Computed values

vdW-DF2 gives Si(nPr)(OMe)3 adsorbed on TiN(111), with a full layer of O in the places of the next N (not dissociated, surface concentration 0.68E14 cm-2) (remark: not checked against measurements; an idealized termination; a bond of the surface opens) a binding energy to the surface (negative if bound) of -2.03 eV.

HSE06 predicts that substitutional fluorine in trigonal tellurium (P3121) has a closest fluorine–tellurium distance, charge state +1 of 1.97 Å, a F off-site displacement, q = +1 of 1.13 Å, a closest fluorine–tellurium distance, charge state 0 of 1.97 Å, a F off-site displacement, q = 0 of 1.10 Å, a closest fluorine–tellurium distance, charge state -1 of 1.97 Å and a F off-site displacement, q = -1 of 1.17 Å.

r2SCAN+rVV10 with HSE06 band edges gives hydrogen at an interstitial site in rhombohedral antimony(III) telluride (R-3m) (under the most favourable growth conditions for the dopant, Δμ_H = -0.71 eV relative to the elemental phase) (remark: an unsure finite-size correction; a lower state may be missing; not checked against measurements) a charge-state +1 formation energy (E_F at the VB maximum) of 1.49 eV, a charge-state -1 formation energy (E_F at the VB maximum) of 1.76 eV and a defect formation energy E^f for a mid-gap Fermi level of 1.54 eV.

HSE06 (relaxed in HSE06) predicts that Cl on O's site in amorphous In-Zn oxide (In:Zn = 1:3) (at an O site originally bonded to Zn at 1.97 Å, Zn at 1.99 Å, Zn at 2.06 Å, In at 2.22 Å) (remark: a learned potential made the glass; not checked against measurements; one site in one model) has an incorporation energy of ½Cl2 into the O vacancy (initial charge 0, final charge +1, Fermi energy at the CBM, negative if exothermic) of -2.68 eV and an incorporation energy of ½Cl2 into the O vacancy (initial charge +2, final charge +1, Fermi energy at the CBM, negative if exothermic) of -2.26 eV.